crystal, space group, case, method, remark, result
VPt2S6, P-3m1, "Cr substituting for V, 1 in 4", PBEsol+DMFT, -, largest persistent d-electron local moment in the paramagnet 3.028 μB; largest instantaneous d-shell magnetic moment 3.280 μB
PbFe2P4O14, P-1, -, PBEsol+DMFT, not the ground state, largest persistent d-electron local moment in the paramagnet 4.725 μB; largest instantaneous d-shell magnetic moment 4.750 μB
Ta9Ni2S6, P-62m, -, PBEsol+DMFT, -, largest persistent d-electron local moment in the paramagnet 0.067 μB; largest instantaneous d-shell magnetic moment 1.091 μB
Ru7Ni3, P-6m2, "Co(Ru) center (site 2 of 4), with 14.3% cobalt", PBEsol+DMFT, -, largest persistent d-electron local moment in the paramagnet 0.556 μB; largest instantaneous d-shell magnetic moment 1.618 μB
YNiP2 (100), I-4m2, 5.7 Å thick film, PBEsol+DMFT, -, largest persistent d-electron local moment in the paramagnet 0.058 μB; largest instantaneous d-shell magnetic moment 0.998 μB; quasiparticle mass renormalisation 1.074
La3RhC4, P-1, -, PBEsol+DMFT, -, largest persistent d-electron local moment in the paramagnet 0.000 μB; largest instantaneous d-shell magnetic moment 1.228 μB; quasiparticle mass renormalisation 1.007
Co2PtNi3Al6, P2/m, "(100) surface, 12.2 Å film", PBEsol+DMFT, -, largest persistent d-electron local moment in the paramagnet 0.438 μB; largest instantaneous d-shell magnetic moment 1.447 μB; quasiparticle mass renormalisation 1.479
L12 Fe3Ge, -, "Re(Fe) center, with 16.7% rhenium", PBEsol+DMFT, -, largest persistent d-electron local moment in the paramagnet 1.762 μB; largest instantaneous d-shell magnetic moment 2.300 μB
Mn2FeGe, -, "(110)-oriented slab, slab thickness of about 8 Å", PBEsol+DMFT, -, largest persistent d-electron local moment in the paramagnet 2.968 μB; largest instantaneous d-shell magnetic moment 3.261 μB
TiAu4, I4/m, -, PBEsol+DMFT, -, largest persistent d-electron local moment in the paramagnet 0.357 μB; largest instantaneous d-shell magnetic moment 1.686 μB; quasiparticle mass renormalisation 1.300
CaMnFeSi2, I-4m2, -, PBEsol+DMFT, -, largest persistent d-electron local moment in the paramagnet 2.285 μB; largest instantaneous d-shell magnetic moment 2.793 μB
FeCoAl2, I41/amd, "Ni(Fe) center, with 12.5% nickel", PBEsol+DMFT, -, largest persistent d-electron local moment in the paramagnet 0.509 μB; largest instantaneous d-shell magnetic moment 1.664 μB
RhCo2NiAl4, R-3m, "Pb(Al) center (8-fold site), with 6.25% lead", PBEsol+DMFT, -, largest persistent d-electron local moment in the paramagnet 0.397 μB; largest instantaneous d-shell magnetic moment 1.369 μB
CrRu2Sn, R-3m, "Cd substituting for Sn, 1 in 8", PBEsol+DMFT, -, largest persistent d-electron local moment in the paramagnet 2.629 μB; largest instantaneous d-shell magnetic moment 3.044 μB
CuCr5Se8, I-4m2, "Co(Cr) center (4-fold site), site fraction 1/10", PBEsol+DMFT, -, largest persistent d-electron local moment in the paramagnet 3.913 μB; largest instantaneous d-shell magnetic moment 4.068 μB
Sr3CaFe4O12, Amm2, "Ba(Sr) center (site 3 of 3), site fraction 1/6", PBEsol+DMFT, -, largest persistent d-electron local moment in the paramagnet 3.651 μB; largest instantaneous d-shell magnetic moment 3.825 μB
Ba2TiRuO6, I4/mmm, "Sr(Ba) center, site fraction 1/6", PBEsol+DMFT, -, largest persistent d-electron local moment in the paramagnet 1.585 μB; largest instantaneous d-shell magnetic moment 2.009 μB
Ta3Mo (001), P4/nmm, 13.0 Å thick film, PBEsol+DMFT, -, largest persistent d-electron local moment in the paramagnet 0.029 μB; largest instantaneous d-shell magnetic moment 1.694 μB; quasiparticle mass renormalisation 1.014
AlTiNbO6, Cc, -, PBEsol+DMFT, -, largest persistent d-electron local moment in the paramagnet 0.000 μB; largest instantaneous d-shell magnetic moment 1.359 μB
CaV2O5, P21/m, "Sc(Ca) center, site fraction 1/4", PBEsol+DMFT, -, largest persistent d-electron local moment in the paramagnet 1.214 μB; largest instantaneous d-shell magnetic moment 1.723 μB
MnAlSi, Pnma, -, PBEsol+DMFT, -, largest persistent d-electron local moment in the paramagnet 0.000 μB; largest instantaneous d-shell magnetic moment 1.728 μB
CaCo2Si2 (100), I4/mmm, 11.5 Å thick film, PBEsol+DMFT, -, largest persistent d-electron local moment in the paramagnet 0.309 μB; largest instantaneous d-shell magnetic moment 1.368 μB; quasiparticle mass renormalisation 1.359
CoNi2 (0001), P-3m1, 18.0 Å thick film, PBEsol+DMFT, -, largest persistent d-electron local moment in the paramagnet 1.031 μB; largest instantaneous d-shell magnetic moment 1.674 μB; quasiparticle mass renormalisation 2.506
Ti2Pd2Sn, R-3m, -, PBEsol+DMFT, -, largest persistent d-electron local moment in the paramagnet 0.505 μB; largest instantaneous d-shell magnetic moment 1.704 μB; quasiparticle mass renormalisation 1.464